Computed values

polar orthorhombic (Pca21) Hf0.5Zr0.5O2 with Ce on 9.38% of the cation sites, stress-free, one quasi-random Zr15Hf14Ce3O64 cell, uniform polarization reversal with the polar and spacer layers swapping roles; HSE06 on r²SCAN+rVV10 geometries (remark: another path to the same state is lower); calculated band-gap energy (at the transition state) 4.08 eV
aluminum arsenide, Si in an interstitial position, net charge +2 per defect, number density 1 x 10^20/cm^3, scattering by free charge carriers excluded; PBEsol (partly with r²SCAN force constants) + T-matrix and Boltzmann transport (remark: the same calculation in r2SCAN missed its lab check on dopants that give free carriers; the defect's scattering is probably a little low); lattice thermal conductivity κL at 300 K with the defect modeled as a massless force-constant perturbation 30.2 W/(m·K)